Computed values

r²SCAN run on amorphous ternary oxide containing indium and zinc in a mole ratio of 1 to 1, O atom (bonded to 2 In and 2 Zn; 2.97 Å from the defect) at an O vacancy (charge 0; the missing O was bonded to 1 In and 2 Zn; nearest metals In at 1.2 Å, Zn at 1.8 Å, Zn at 1.8 Å, In at 3.4 Å and Zn at 3.5 Å) (remark: such values missed their lab check; a learned potential made the glass; the sign means little, as η is near 1) finished: electric quadrupole coupling constant C_Q of the O-17 nucleus = 1.99 MHz, EFG tensor asymmetry = 0.92
r2SCAN+rVV10//rev-vdW-DF2 run on bond scission of adsorbed CCCHCO that gives CCHCC* and O* on iridium (100) (remark: not checked against measurements) finished: ΔEr (each adsorbed species calculated separately) = 0.16 eV
ωB97M-V/C-PCM//B3LYP-D4 run on the aqueous cleavage of the Ge-H bond of GeH2(GeH3)-H (a cluster model of germanium) by acid hydrolysis with H3O⁺, 3 further explicit waters, etchant at 1 mol/L, direct path with no adduct (remark: this method missed its lab check; the change with temperature is unreliable; ωB97M-V's barriers for Ge and SiGe are far above those from measured etch rates) finished: common logarithm of the transition-state theory (TST) rate per bond per second in 1 molar etchant at 80 °C = -10.9, common logarithm of the transition-state theory (TST) rate per bond per second in 1 molar etchant at 160 °C = -8.1
RPBE on r2SCAN geometries run on added Au atom in a-Pd80Si20, relaxed from the largest voids, mean over sites (remark: the same calculation in r2SCAN missed its lab check; a learned potential made the glass; other atoms move most in some hops; single hops understate the barrier to diffusion) finished: minimum single-hop barrier = 0.67 eV
r2SCAN + T-matrix and Boltzmann transport run on ZnO, substitutional Co on the Zn site, charge +1, 4 unpaired electrons, no free-carrier scattering, 1e20 defects/cm³, averaged over directions (remark: this method missed its lab check on dopants that give free carriers; leaves out scattering by the defect's spin or reorientation; the change in the bonds probably reaches beyond the atoms calculated) finished: κL (300 K, defect mass perturbation only) = 47.9 W m-1 K-1
DD-PBE0 on HSE06 geometries run on cubic Y2O3 (space group Ia-3), defect pair of substitutional Si on the Y site and substitutional N on the O site, charge +3, spin 1/2, on the Y site with 6 O at a mean 2.28 Å, about C1 symmetry finished: net unpaired spin on all nitrogen atoms combined = 0.74 electrons, net unpaired spin on all oxygen atoms combined = 0.25 electrons, net unpaired spin on all silicon atoms combined = 0.00 electrons, net unpaired spin on all yttrium atoms combined = 0.00 electrons
HSE06 on r2SCAN geometries run on a-In–Ga–Zn–O with cation ratio In:Ga:Zn = 2:3:1, O atom (bonded to 1 In and 2 Ga at 1.82 to 2.26 Å) (the higher in coupling of 2 such), defect-free, quenched sample 3 (remark: such values missed their lab check; a learned potential made the glass) finished: electric quadrupole coupling constant C_Q of the O-17 nucleus = 5.19 MHz
r²SCAN run on Pd solute in the Σ19 (331)/[1-10] symmetrical tilt grain boundary of fcc Cu, substituting for Cu 2.3 Å from the boundary plane, one solute atom per 1.11 nm² (remark: this method missed its lab check) finished: E_seg vs. substitutional solute in bulk Cu (E_seg < 0: segregation favored) = -0.19 eV
RPBE on r2SCAN+rVV10 geometries run on Ti adatom on free-standing 1H-WS2 monolayer with a WS_6 vacancy, one W removed with all six nearest S (remark: not checked against measurements; the empty opening is metastable; leaving the opening costs more; this method shows no barrier at that structure) finished: activation energy for penetration of the sheet from its lowest-energy site = -0.03 eV
RPBE-D3//r2SCAN+rVV10 run on SiMe3Cl adsorbed on amorphous Ta2O5 with 4.7 OH per nm², coverage 0.79 per nm², intact (remark: not checked against measurements; one small patch, and a learned potential made the glass; the surface is metastable, as it has a lower form; at best metastable, as a reacted form is lower in r2SCAN+rVV10) finished: electronic adsorption energy ΔE_ads, exothermic negative = -0.87 eV
HSE06 on r2SCAN geometries run on amorphous ternary oxide containing gallium and zinc in a mole ratio of 1 to 1, O atom (bonded to 1 Ga and 2 Zn; 3.22 Å from the defect) at an O vacancy holding one H (charge -1; as H on metal; the missing O was bonded to 1 Ga and 3 Zn; nearest metals Zn at 1.7 Å, Zn at 1.9 Å, Ga at 2.2 Å, Zn at 2.6 Å and Ga at 3.2 Å) (remark: such values missed their lab check; a learned potential made the glass; metals trap two of the electrons) finished: electric quadrupole coupling constant C_Q of the O-17 nucleus = 5.46 MHz
r2SCAN+rVV10 run on 4-atom W cluster on hydroxylated monoclinic HfO2(-111), with 2.3 terminal OH and 2.3 bridging OH per nm², lowest heaped or upright form finished: min. d(W–W), intracluster = 2.29 Å, d_min(O_surf) = 2.12 Å, qB(cluster) = 0.82 e, ms of the cluster (Hirshfeld, net) = 1.6 μ_B, E_adh, frozen free-cluster reference (positive = bound) = 6.88 eV
LAK with a full core hole on r2SCAN geometries run on a-In–Ga–Zn–O with cation ratio In:Ga:Zn = 1:3:6, O atom (neighbours Ga at 1.90 Å (which has 4 O), Zn at 1.97 Å (4 O), Zn at 2.03 Å (3 O), In at 2.17 Å (5 O); 2.61 Å from the defect) at an O vacancy (charge 0; the missing O was bonded to 1 Ga and 3 Zn; nearest metals Ga at 1.6 Å, Zn at 1.7 Å, Zn at 1.8 Å, Zn at 2.7 Å and Zn at 3.0 Å) (remark: such values missed their lab check; a learned potential made the glass) finished: O K-edge onset energy relative to that of the same atom in the defect-free cell = -0.10 eV, ΔE_centroid (O K-edge XAS, relative to the same atom without the defect) = -0.02 eV
r2SCAN molecular dynamics run on bare anatase TiO2(001), recoil ejection of O from the surface, kick along the outward normal to the O atom, which has 2 O-Ti bonds to the surface and lies 0.01 Å below the highest atom, 1.28 nm² cell at 0 K, one trajectory after a recoil of 10.17 eV finished: ΔE_pot at 4.93 fs = 0.94 eV, ΔE_pot at 10.32 fs = 3.16 eV, ΔE_pot at 15.59 fs = 5.12 eV, ΔE_pot at 23.34 fs = 6.50 eV, ΔE_pot at 32.7 fs = 7.10 eV, ΔE_pot at 43.88 fs = 7.24 eV
PBEsol on HSE06 geometries run on AlN, defect pair of a H interstitial and substitutional Sc on the Al site, charge 0, spin 1/2, about Cs symmetry, nucleus: Sc with 1 H at 2.03 Å and 4 N at 2.05 to 2.11 Å, part of the defect, 2.03 Å from the atom with the most spin (remark: not checked against measurements; this charge is never the stable one) finished: CQ(⁴⁵Sc) = -16.4 MHz
HSE06 on r2SCAN geometries run on ZnS (space group P63mc), wurtzite structure, in tension along [2-1-10], other stresses relaxed (remark: on a coarse k-mesh that may miss the band edges) finished: energy gap Eg at the strain of maximum r2SCAN stress = 2.77 eV
HISS run on Si, defect pair of a substitutional Te dopant and a substitutional Ge dopant, net spin 0 μB at charge +2 and 1 μB at charge +1 finished: ΔQ in the one-dimensional configuration coordinate diagram (+2/+1) = 0.46 amu^½ Å, largest atomic displacement between the +2 and +1 charge states = 0.04 Å
r2SCAN+rVV10 run on clean InAs (110), reaction Sb(CH3)3(g) → Sb(CH3)2* + CH3* (dissociative adsorption; Sb(CH3)2 goes to the As atom and CH3 to the In atom) at two bonded surface atoms (bare In and bare As), 1.57 nm² cell finished: ZPE(TS) − ZPE(adsorbed state) = -0.06 eV, ZPE correction to the transition state energy, referenced to the separated reactants = -0.01 eV, change in zero-point energy on adsorption, before reaction = 0.05 eV, ZPE correction to the reaction energy, separated reactants → product = 0.01 eV
r2SCAN+rVV10 run on SiO2(101) (α-cristobalite, 4.9 single silanols/nm²), band of the symmetric C-H stretch of CH3 bonded to Si (3 modes per cell) at the reacting site before the step O-SiMe3* + ZrCp(NMe2)3 → O-Zr(C5H5)(NMe2)2* + SiMe3(NMe2) (earlier: SiMe3(NMe2) binds at O-H and loses NMe2 as HNMe2), 1.6 nm² cell (remark: not checked against measurements) finished: IR intensity per cell with the field normal to the surface = 2.2 km/mol
RPBE on r2SCAN geometries run on Al3Sc (space group Pm-3m), Cd on Al's site (remark: not checked against measurements) finished: heat of solution of cadmium (references: bulk Cd and bulk Al) = 0.47 eV
PBEsol (partly with r2SCAN force constants) + T-matrix and Boltzmann transport run on bixbyite In2O3 (space group Ia-3), substitutional Fe on the In site, S6-symmetric In site, charge +1, 4 unpaired electrons, no free-carrier scattering, 1e20 defects/cm³ (remark: the same calculation in r2SCAN missed its lab check on dopants that give free carriers; the defect's scattering is probably a little low; leaves out scattering by the defect's spin or reorientation; the change in the bonds probably reaches beyond the atoms calculated) finished: kL (T = 300 K, boundary scattering length 20 nm) = 3.28 W m-1 K-1, kL (T = 300 K, boundary scattering length 100 nm) = 5.30 W m-1 K-1, kL (T = 300 K, boundary scattering length 1000 nm) = 8.81 W m-1 K-1
PW6B95-D3(BJ)//ωB97X-D3(BJ) run on reactant complex of the gas-phase abstraction Ni(Me-amd)2 + OH → Ni(CH3NC(CH3)NCH2)(Me-amd) + H2O, doublet; Me-amd: N,N'-dimethylacetamidinate (remark: not checked against measurements) finished: enthalpy minus the summed enthalpies of the isolated reactants, all at 298 K = -150.8 kJ/mol
rev-vdW-DF2 run on hydroxylated α-Al2O3(1-102) slab bearing 4.1 terminal and 4.1 bridged OH per square nanometer of surface, band of the symmetric Si-C stretch of CH3 bonded to Si (one mode per cell) at the reacting site after the step O-H* + SiMe3(NMe2) → O-SiMe3* + HNMe2, 1.2 nm² cell (remark: not checked against measurements; the product may have lower forms) finished: IR intensity per cell with the field normal to the surface = 0.4 km/mol
LAK on r2SCAN geometries run on amorphous In-Zn oxide (In:Zn = 1:3), O atom (bonded to 1 In and 3 Zn; 2.59 Å from the defect) at an O vacancy with one H 3.9 Å away (charge -1; as H on metal; the missing O was bonded to 1 In and 3 Zn; the metals nearest to the vacant site are Zn at 1.5 Å, Zn at 1.7 Å, Zn at 1.8 Å, Zn at 2.6 Å and Zn at 2.9 Å) (remark: such values missed their lab check; a learned potential made the glass; metals trap two of the electrons, and in HSE06 such forms are almost never as stable as charge +1) finished: electric quadrupole coupling constant C_Q of the O-17 nucleus = -2.19 MHz
LAK on r2SCAN geometries run on amorphous Ga-Zn oxide (Ga:Zn = 5:1), O atom (bonded to 2 Ga and 1 Zn; 2.92 Å from the defect) at an O vacancy holding one H (charge +1; as H on metal; the missing O was bonded to 3 Ga; nearest metals Ga at 1.7 Å, Ga at 2.7 Å, Ga at 2.8 Å, Ga at 3.1 Å and Ga at 3.4 Å) (remark: such values missed their lab check; a learned potential made the glass; the sign means little, as η is near 1) finished: electric quadrupole coupling constant C_Q of the O-17 nucleus = 5.08 MHz
harmonic transition-state theory on rev-vdW-DF2 run on SiCl3N(CH3)2(a) → SiCl2N(CH3)2(a) + Cl(a) on Ti5Si3(0001)-Si/Ti (remark: this method missed its lab check on barriers; the program warned about an electronic state; the saddle is mainly another motion than the bond's breaking) finished: decadic logarithm of the forward rate coefficient in s⁻¹ at 200 °C = 12.9, decadic logarithm of the forward rate coefficient in s⁻¹ at 300 °C = 13.0, decadic logarithm of the forward rate coefficient in s⁻¹ at 400 °C = 13.0, log10 of the reverse rate constant in s⁻¹ at 300 °C, per site at unit coverages = -21.6, log10 of the reactive sticking probability at 300 °C = 0.0
optB88-vdW//rev-vdW-DF2 run on Al(C2H5)3* → Al(C2H5)2* + C2H5* on the (110) face of CoAl, Al/Co-terminated, with 2.2 CH2CHCH2 nm⁻² preadsorbed, 0.91 nm² cell (remark: the same calculation in rev-vdW-DF2 missed its lab check on clean surfaces' barriers; no saddle, as the path falls straight to the products) finished: highest energy on the proposed pathway, relative to the vapour-phase reactant = -1.01 eV
r2SCAN+rVV10//rev-vdW-DF2 run on reaction Cu(acac)2* → Cu(acac)* + acac* on Al-terminated θ-CuAl2(001) precovered with 1.1 acac per nm², 1.83 nm² cell, acac: acetylacetonate (remark: the same calculation in rev-vdW-DF2 missed its lab check on clean surfaces' barriers; the saddle has no imaginary mode on a rigid slab; the clean surface's value is doubtful; it binds differently on the clean surface) finished: transition-state destabilisation relative to the clean surface, both energies referenced to the gas (positive = less stable) = -0.48 eV
HSE run on tetragonal perovskite PbTiO3, substitutional Ir on the Pb site, with the pure elements as reservoirs (remark: a hybrid suits this metal reservoir poorly; not checked against measurements) finished: formation energy at the VBM for charge state -1 = 4.61 eV
PBEsol ΔSCF on r2SCAN+rVV10 geometries run on (-111)-oriented monoclinic ZrO2 after surface hydroxylation (4.5 × 10¹⁴ OH/cm² in bridging sites), O atom (bonded to H and S; donating an H bond to O) of intact adsorbed MeSO3H, coverage 0.75 per nm² (remark: its lab check passed, but had no case like this; at best metastable, as a reacted form is lower; a bond of the surface opens) finished: O 1s binding energy (referenced to the vacuum level of the adsorbate-free surface, calibrated to one measured line) = 537.79 eV, O 1s binding energy shift relative to the substrate peak = 2.97 eV
r²SCAN run on a-In–Ga–Zn–O with cation ratio In:Ga:Zn = 1:1:2, Ga atom (bonded to 4 O; 3.39 Å from the defect) at interstitial H (charge -1; as H on metal; nearest metals Zn at 1.7 Å, In at 2.0 Å, In at 2.8 Å, Zn at 3.1 Å and Ga at 3.4 Å) (remark: not checked against measurements; a learned potential made the glass; usually not the lowest form at this charge; without the cell's charged background, about 0.2 eV higher per unit of positive charge; with the core hole its sign may differ) finished: initial-state ΔBE(Ga 1s) vs. the Ga mean in the defect-free film = -0.40 eV, initial-state Ga 1s core-level binding energy shift relative to the same atom in the defect-free structure = -0.01 eV
RPBE run on interfacial Al in coherently matched Rh(111)/Ru(0001), one solute atom per 0.75 nm², matched at 1:1 surface cells, rotated by 0°, Ru strained by -0.6% and -0.6% (remark: not checked against measurements; an idealized interface, with no sites tried inside the Ru) finished: E_seg,min (from a bulk Rh substitutional site, negative if bound) = 0.04 eV